With HSE06 (partly with r²SCAN force constants) + T-matrix and Boltzmann transport, we obtain for P on Si's site in 3C-SiC (F-43m) (charge +1, no free-carrier scattering, 1e20 defects/cm³) (remark: the same calculation in r2SCAN missed its lab check on dopants that give free carriers; the defect's scattering is probably a little low) a mean phonon-defect scattering rate (2 THz) of 0.0042 ns⁻¹, a mean phonon-defect scattering rate (3 THz) of 0.019 ns⁻¹, a mean phonon-defect scattering rate (4 THz) of 0.062 ns⁻¹, a mean phonon-defect scattering rate (6 THz) of 0.52 ns⁻¹, a mean phonon-defect scattering rate (8 THz) of 3.1 ns⁻¹ and a mean phonon-defect scattering rate (12 THz) of 6.1 ns⁻¹.